DFT results

low clinoenstatite MgO3Si, Pr at the Mg position (Pr_Mg), site 4e at 0.24 0.01 0.46 | r2SCAN with HSE06 band edges | 0–0 transition energy for hole capture starting from charge state 0 5.78 eV | relaxation energy for hole capture in charge state 0 0.95 eV | mean phonon energy of the q → q + 1 hole-capture transition with q = 0 81 meV | lower bound on the Huang–Rhys factor S for hole capture in charge state 0 11.6 | classical hole capture barrier (q = 0) 6.18 eV | PL peak position for radiative hole capture by the 0 charge state 4.83 eV
IrRhY [Imma, no. 74], (011) surface plane, top layer a half-occupied layer of Rh, then Y | r2SCAN meta-GGA | surface energy 1.98 J/m2
AgAl2CuO4 [P-6m2, no. 187], vacancy on the Al sublattice (V_Al) | HSE06 hybrid DFT (remark: further charges may be stable) | (2-/1-) CTL above the VBM 0.89 eV | (2-/1-) CTL below the CBM 1.45 eV | (3-/2-) CTL above the VBM 1.14 eV | (3-/2-) CTL below the CBM 1.20 eV
fergusonite LuNbO4 [C2/c], interstitial Lu | r2SCAN with HSE06 band edges | (2+/3+) CTL above the VBM 3.42 eV | (2+/3+) CTL below the CBM 1.80 eV | (1+/2+) CTL above the VBM 3.81 eV | (1+/2+) CTL below the CBM 1.42 eV | (0/1+) CTL above the VBM 3.83 eV | (0/1+) CTL below the CBM 1.40 eV